## CaNdB12 in Fm-3m
r2SCAN meta-GGA results
density ρ: 3.71 g/cm3
ΔE vs. competing phases: -4 meV/atom
N(EF): 0.06 per eV per atom